Computed values

Q: What does r2SCAN + T-matrix and Boltzmann transport give for a Sb substitutional on Be ($\mathrm{Sb_{Be}}$) in wurtzite BeO in P6$_3$mc, #186 (charge state +3, free-carrier scattering neglected, defect concentration 1 × 10²⁰ cm⁻³, directionally averaged) (remark: this method missed its lab check on dopants that give free carriers; the defect's scattering is probably a little low; its structure depends on the supercell's size)?
A: The k$_L$ (T = 200 K) is 121 W/m-K, the k$_L$ (T = 400 K) is 93.0 W/m-K and the k$_L$ (T = 600 K) is 72.9 W/m-K.

Task: estimate the HSE06 (partly with r2SCAN force constants) + T-matrix and Boltzmann transport result for Fe at an interstitial site ($\mathrm{Fe_{i}}$) in cubic BAs in F-43m, #216 (1 × 10^20 defects per cm^3, each with charge +1 and 3 unpaired electrons, no phonon scattering by free carriers) (remark: the same calculation in r2SCAN missed its lab check on dopants that give free carriers; leaves out scattering by the defect's spin or reorientation; rough, as its electronic state depends on the k-points).
Answer: k$_L$ (T = 200 K) 197 W/m-K, k$_L$ (T = 400 K) 113 W/m-K and k$_L$ (T = 600 K) 88.5 W/m-K

Q: What does r2SCAN + T-matrix and Boltzmann transport give for a Hf substitutional on Si ($\mathrm{Hf_{Si}}$) in beta-Si$_3$N$_4$ (charge state -2, free-carrier scattering neglected, defect concentration 1 × 10²⁰ cm⁻³, directionally averaged) (remark: this method missed its lab check on dopants that give free carriers; the defect's scattering is probably a little low; this method makes the pure crystal's conductivity far too high)?
A: The k$_L$ (T = 200 K) is 61.1 W/m-K, the k$_L$ (T = 400 K) is 40.6 W/m-K and the k$_L$ (T = 600 K) is 31.9 W/m-K.

Task: estimate the PBEsol (partly with r2SCAN force constants) + T-matrix and Boltzmann transport result for a S substitutional on Sb ($\mathrm{S_{Sb}}$) in cubic GaSb (defect charge +1, concentration 1e20 cm⁻³, carrier-phonon scattering not included) (remark: the same calculation in r2SCAN missed its lab check on dopants that give free carriers; the defect's scattering is probably a little low; the host's gap nearly or wholly closes in this functional).
Answer: k$_L$ (T = 200 K) 31.3 W/m-K, k$_L$ (T = 400 K) 16.0 W/m-K and k$_L$ (T = 600 K) 10.2 W/m-K

Task: estimate the PBEsol (partly with r2SCAN force constants) + T-matrix and Boltzmann transport result for Re on In's site in ZnInGaO4 in R3m (ordered model, charge +1, 3 unpaired electrons, no free-carrier scattering, 1e20 defects/cm³, averaged over directions) (remark: the same calculation in r2SCAN missed its lab check on dopants that give free carriers; the defect's scattering is probably a little low; leaves out scattering by the defect's spin or reorientation; the real, disordered material conducts heat much less well).
Answer: k$_L$ (T = 200 K) 35.6 W/m-K, k$_L$ (T = 400 K) 15.1 W/m-K and k$_L$ (T = 600 K) 9.63 W/m-K

Q: What does r2SCAN + T-matrix and Boltzmann transport give for Zn at an interstitial site ($\mathrm{Zn_{i}}$) in cubic AlP (defect charge +2, concentration 1e20 cm⁻³, carrier-phonon scattering not included) (remark: this method missed its lab check on dopants that give free carriers; the defect's scattering is probably a little low)?
A: The k$_L$ (T = 200 K) is 61.7 W/m-K, the k$_L$ (T = 400 K) is 35.2 W/m-K and the k$_L$ (T = 600 K) is 25.6 W/m-K.

Task: estimate the r2SCAN + T-matrix and Boltzmann transport result for B on Se's site in zinc-blende ZnSe in F-43m (charge -1, 2 unpaired electrons, no free-carrier scattering, 1e20 defects/cm³) (remark: this method missed its lab check on dopants that give free carriers; the defect's scattering is probably a little low; leaves out scattering by the defect's spin or reorientation).
Answer: k$_L$ (T = 200 K) 20.6 W/m-K, k$_L$ (T = 400 K) 10.7 W/m-K and k$_L$ (T = 600 K) 6.97 W/m-K

Q: What does r2SCAN + T-matrix and Boltzmann transport give for interstitial F in zinc-blende GaAs in F-43m (charge +1, no free-carrier scattering, 1e20 defects/cm³) (remark: this method missed its lab check on dopants that give free carriers; the defect's scattering is probably a little low; rough, as an atom is too loosely held to be harmonic; its structure depends on the supercell's size)?
A: The k$_L$ (T = 200 K) is 32.4 W/m-K, the k$_L$ (T = 400 K) is 19.1 W/m-K and the k$_L$ (T = 600 K) is 13.5 W/m-K.